First-principles data

crystal	system	theory	remark	transition level above valence band of monolayer WS2 (+2/+1) [eV]
W_Hf near the amorphous HfO2/WS2 monolayer heterointerface	at a depth of 2.3 Å in amorphous HfO2 from interface 1, 6-fold coordinated by O	r2SCAN+rVV10	one site in one model; one charge is only metastable; not converged with the cell's size; the same calculation in HSE06 missed its lab check	2.20